Li2AlBS4 in I-4 by DFT-PBEsol -> direction-averaged hole mass m_h (harmonic mean) 0.576 mₑ, modulus of rigidity (Hill average) 26.55 GPa, VRH-averaged elastic modulus E 69.09 GPa, elastic constant C11 92.83 GPa, elastic constant C12 30.04 GPa